hexagonal As1 Ni1 Sm1 in #187
functional: r2SCAN
shear modulus: 55.7 GPa
Young's modulus: 144 GPa
Poisson ratio: 0.29
density: 8.26 g/cm³
hydrostatic bulk modulus: 111 GPa
universal anisotropy index: 0.14

tetragonal La1 Mn1 N1 P1 in #129
functional: r2SCAN
shear modulus: 96.3 GPa
Young's modulus: 241 GPa
Poisson ratio: 0.25
density: 6.62 g/cm³
hydrostatic bulk modulus: 160 GPa
universal anisotropy index: 0.23

trigonal Ni8 Sc3 Y1 in #156
functional: r2SCAN
shear modulus: 55.9 GPa
Young's modulus: 149 GPa
Poisson ratio: 0.33
density: 6.92 g/cm³
hydrostatic bulk modulus: 146 GPa
universal anisotropy index: 0.13

NbFe2B in Cmcm
functional: r2SCAN
shear modulus: 141 GPa
Young's modulus: 346 GPa
Poisson ratio: 0.23
density: 7.98 g/cm³
hydrostatic bulk modulus: 212 GPa
universal anisotropy index: 0.37

tetragonal Hf1 Nb1 Pt1 Ti1 in #99
functional: r2SCAN
shear modulus: 55.7 GPa
Young's modulus: 150 GPa
Poisson ratio: 0.35
density: 12.1 g/cm³
hydrostatic bulk modulus: 166 GPa
universal anisotropy index: 0.94

HfCuIn2 in P4/mmm
functional: r2SCAN
shear modulus: 56.8 GPa
Young's modulus: 145 GPa
Poisson ratio: 0.27
density: 10.3 g/cm³
hydrostatic bulk modulus: 106 GPa
universal anisotropy index: 0.15

orthorhombic As1 P1 Sr2 Zn1 in #36
functional: r²SCAN+rVV10
shear modulus: 23.7 GPa
Young's modulus: 61.0 GPa
Poisson ratio: 0.29
density: 4.46 g/cm³
hydrostatic bulk modulus: 45.5 GPa
universal anisotropy index: 3.0

tetragonal As2 Bi1 Ca4 in #122
functional: r²SCAN+rVV10
shear modulus: 18.3 GPa
Young's modulus: 48.3 GPa
Poisson ratio: 0.32
density: 4.53 g/cm³
hydrostatic bulk modulus: 45.0 GPa
universal anisotropy index: 1.7

Zr2CuAl3 in R-3m
functional: r2SCAN
shear modulus: 85.7 GPa
Young's modulus: 209 GPa
Poisson ratio: 0.22
density: 5.35 g/cm³
hydrostatic bulk modulus: 124 GPa
universal anisotropy index: 0.07

orthorhombic Al1 Ba3 O4 in #62
functional: r2SCAN
shear modulus: 32.6 GPa
Young's modulus: 83.3 GPa
Poisson ratio: 0.28
density: 5.32 g/cm³
hydrostatic bulk modulus: 61.9 GPa
universal anisotropy index: 0.20

Sc2GeSe in Pmmn
functional: r2SCAN
shear modulus: 51.5 GPa
Young's modulus: 127 GPa
Poisson ratio: 0.23
density: 4.80 g/cm³
hydrostatic bulk modulus: 79.7 GPa
universal anisotropy index: 0.46

orthorhombic Ca1 Ga1 La1 Ni1 in #38
functional: r2SCAN
shear modulus: 15.4 GPa
Young's modulus: 41.6 GPa
Poisson ratio: 0.35
density: 5.17 g/cm³
hydrostatic bulk modulus: 45.3 GPa
universal anisotropy index: 1.1

monoclinic Ba1 Mg11 Zn1 in #12
functional: r2SCAN
shear modulus: 25.3 GPa
Young's modulus: 61.4 GPa
Poisson ratio: 0.21
density: 2.46 g/cm³
hydrostatic bulk modulus: 35.9 GPa
universal anisotropy index: 0.39

tetragonal Ga1 Mn2 Zn1 in #123
functional: r2SCAN
shear modulus: 57.2 GPa
Young's modulus: 142 GPa
Poisson ratio: 0.24
density: 7.14 g/cm³
hydrostatic bulk modulus: 90.3 GPa
universal anisotropy index: 1.4

SmPS4 in I41/acd
functional: r2SCAN
shear modulus: 23.1 GPa
Young's modulus: 58.6 GPa
Poisson ratio: 0.27
density: 3.61 g/cm³
hydrostatic bulk modulus: 41.9 GPa
universal anisotropy index: 0.17

triclinic C14H16N6NiO4S2 in #2
functional: r²SCAN+rVV10
shear modulus: 7.9 GPa
Young's modulus: 20.3 GPa
Poisson ratio: 0.28
density: 1.72 g/cm³
hydrostatic bulk modulus: 14.6 GPa
universal anisotropy index: 2.6

tetragonal Bi2 Cd1 O4 in #141
functional: r2SCAN
shear modulus: 19.8 GPa
Young's modulus: 49.6 GPa
Poisson ratio: 0.25
density: 7.96 g/cm³
hydrostatic bulk modulus: 32.5 GPa
universal anisotropy index: 0.45

C4H6N4 in C2/c
functional: r²SCAN+rVV10
shear modulus: 5.0 GPa
Young's modulus: 13.6 GPa
Poisson ratio: 0.37
density: 1.55 g/cm³
hydrostatic bulk modulus: 14.0 GPa
universal anisotropy index: 4.1

orthorhombic B1 Zr2 in #63
functional: r2SCAN
shear modulus: 77.7 GPa
Young's modulus: 192 GPa
Poisson ratio: 0.24
density: 6.34 g/cm³
hydrostatic bulk modulus: 118 GPa
universal anisotropy index: 0.67

trigonal Dy2 O2 S1 in #164
functional: r2SCAN
shear modulus: 72.7 GPa
Young's modulus: 184 GPa
Poisson ratio: 0.27
density: 7.91 g/cm³
hydrostatic bulk modulus: 132 GPa
universal anisotropy index: 0.11
expt.: density = 7.88 g/cm³ (X-ray)

monoclinic Au4 Ga2 Sn5 in #12
functional: r2SCAN
shear modulus: 12.0 GPa
Young's modulus: 34.1 GPa
Poisson ratio: 0.42
density: 10.2 g/cm³
hydrostatic bulk modulus: 64.7 GPa
universal anisotropy index: 7.1

CeOsSi in P4/nmm
functional: r2SCAN
shear modulus: 46.4 GPa
Young's modulus: 118 GPa
Poisson ratio: 0.27
density: 9.71 g/cm³
hydrostatic bulk modulus: 78.7 GPa
universal anisotropy index: 2.6

orthorhombic Fe1 Pt5 Rh2 in #69
functional: r2SCAN
shear modulus: 95.5 GPa
Young's modulus: 254 GPa
Poisson ratio: 0.33
density: 17.5 g/cm³
hydrostatic bulk modulus: 245 GPa
universal anisotropy index: 0.58

Mn3VTe8 in R-3m
functional: r²SCAN+rVV10
shear modulus: 13.8 GPa
Young's modulus: 36.1 GPa
Poisson ratio: 0.31
density: 6.36 g/cm³
hydrostatic bulk modulus: 30.9 GPa
universal anisotropy index: 1.3

La5P4O in I4
functional: r²SCAN+rVV10
shear modulus: 44.3 GPa
Young's modulus: 110 GPa
Poisson ratio: 0.24
density: 5.37 g/cm³
hydrostatic bulk modulus: 69.4 GPa
universal anisotropy index: 0.65

rhombohedral Bi2 Ge3 S6 in #160
functional: r²SCAN+rVV10
shear modulus: 18.6 GPa
Young's modulus: 46.6 GPa
Poisson ratio: 0.25
density: 5.45 g/cm³
hydrostatic bulk modulus: 28.3 GPa
universal anisotropy index: 2.0

Y3Fe8Co in R-3m
functional: r2SCAN
shear modulus: 55.9 GPa
Young's modulus: 144 GPa
Poisson ratio: 0.29
density: 6.84 g/cm³
hydrostatic bulk modulus: 114 GPa
universal anisotropy index: 0.10

tetragonal Al2 Cu1 Fe1 in #123
functional: r2SCAN
shear modulus: 93.5 GPa
Young's modulus: 228 GPa
Poisson ratio: 0.22
density: 5.81 g/cm³
hydrostatic bulk modulus: 136 GPa
universal anisotropy index: 0.61

cryolite-type Na3CrF6
functional: r²SCAN+U
shear modulus: 28.3 GPa
Young's modulus: 72.3 GPa
Poisson ratio: 0.28
density: 3.21 g/cm³
hydrostatic bulk modulus: 54.0 GPa
universal anisotropy index: 0.29

hexagonal C2 Ge1 S1 Sc4 in #187
functional: r2SCAN
shear modulus: 85.8 GPa
Young's modulus: 208 GPa
Poisson ratio: 0.21
density: 3.98 g/cm³
hydrostatic bulk modulus: 119 GPa
universal anisotropy index: 0.04

La8PdZn2 in C2/m
functional: r2SCAN
shear modulus: 12.5 GPa
Young's modulus: 33.6 GPa
Poisson ratio: 0.35
density: 6.62 g/cm³
hydrostatic bulk modulus: 36.7 GPa
universal anisotropy index: 1.0

tetragonal Co2 La1 Sb2 in #129
functional: r2SCAN
shear modulus: 49.3 GPa
Young's modulus: 128 GPa
Poisson ratio: 0.30
density: 8.34 g/cm³
hydrostatic bulk modulus: 107 GPa
universal anisotropy index: 0.04